Computed values

We ran DD-r2SCAN on Ga on C's site in C [Fd-3m] (in its lowest form at each charge) and found that its relaxation volume (charge +1, Fermi level at the valence band top) is 10.7 Å³, its relaxation volume (charge +1, Fermi level at the conduction band bottom) is 11.6 Å³, its slope of the formation energy with tensile biaxial strain in the (001) plane (charge +1, Fermi level at the valence band top) is -561 meV/%, its slope of the formation energy with tensile strain under uniaxial stress along [110] (charge +1, Fermi level at the valence band top, minimum over orientations) is -311 meV/% and its slope of the formation energy with tensile strain under uniaxial stress along [110] (charge +1, Fermi level at the valence band top, maximum over orientations) is -244 meV/%. We ran GGA-PBEsol on the band of the antisymmetric deformation of CH3 bonded to Si (4 modes per cell) at the reacting site after the step O-H* + SiMe2(NMe2)2 → O-SiMe2(NMe2)* + HNMe2 on hydroxyl-terminated monoclinic HfO2(-111) with 2.3 terminal and 2.3 bridged OH per nm² (in-plane cell area of 1.3 nm²) (remark: such values missed their lab check in r2SCAN+rVV10; the product may have lower forms) and found that its harmonic wavenumber (intensity-weighted mean) is 1399 cm-1. We ran r²SCAN on the Si(In) defect in bixbyite indium oxide (charge +1, S6 symmetry, local vibrational mode: the 2nd highest of 3 found about its light atoms, in a phonon gap) (remark: its lab check passed, but had no case like this; further local modes may be missing; may lie within the host's longitudinal optical band) and found that its harmonic wavenumber is 271 cm-1 and its harmonic wavenumber (³⁰Si in place of ²⁸Si at the defect's Si) is 270 cm-1. When HfO2 (polar orthorhombic Pca2₁) doped with Nd on 12.5% of the cation sublattice and charge-balanced by vacancies on 3.12% of O sites (zero stress, single Hf28Nd4O62 SQS, single domain, axis 1 ∥ long axis, axis 3 ∥ P (fluorite reference)) is calculated with LDA (remark: not checked against measurements; the polar phase is strongly distorted), the piezoelectric constant e33 is -0.31 C/m², the piezoelectric constant e31 is 0.10 C/m², the piezoelectric constant e32 is -0.42 C/m², the piezoelectric constant e15 is 0.31 C/m² and the piezoelectric constant e24 is 0.75 C/m².